Simulation summary

## PbHfO4 (lead hafnium oxide) [No. 13]
r²SCAN results
bulk modulus K: 161 GPa

## Y2BiSb (yttrium bismuth antimonide) [No. 123]
r²SCAN results
bulk modulus K: 61 GPa

## Rh3SbTe2 [Cmcm]
r2SCAN+rVV10 results
bulk modulus K: 147 GPa

## Hf5S8 (hafnium sulfide) [No. 166]
r²SCAN results
bulk modulus K: 83 GPa

## NaMn5Ir4As (sodium manganese iridium arsenide) [No. 129]
r²SCAN results
bulk modulus K: 96 GPa

## Rh-Cd-In compound RhCdIn [No. 70]
r²SCAN results
bulk modulus K: 96 GPa

## Mn-Bi compound Mn5Bi [No. 129]
r²SCAN results
bulk modulus K: 30 GPa

## Ag2CrS2F [P-3m1]
r²SCAN results
bulk modulus K: 85 GPa

## ordered In0.5Al0.5P [No. 216]
r2SCAN+rVV10 results
bulk modulus K: 80 GPa

## Co21Ge2C6 [No. 225]
GGA-PBEsol results
bulk modulus K: 295 GPa

## NdZnPO [No. 166]
r²SCAN results
bulk modulus K: 104 GPa

## Ho5Os4Ge10 [P4/mbm]
r²SCAN results
bulk modulus K: 129 GPa

## ordered Sn0.125Ge0.875 [No. 215]
r²SCAN results
bulk modulus K: 65 GPa

## Hf3W2(PO4)6 [R3]
r2SCAN+U results
bulk modulus K: 113 GPa

## Pr-Mg-Pt compound PrMgPt [No. 189]
r²SCAN results
bulk modulus K: 81 GPa

## Co2TcO4(OH)3 [No. 147]
r2SCAN+U+rVV10 results
bulk modulus K: 26 GPa